First-principles data

| formula | space group | method | ΔE$_{f}$ [eV per atom] |
|---|---|---|---|
| C2 Nb2 Ta1 | No. 71 | PET-MAD-S 1.6 (machine-learned potential) | -0.7 |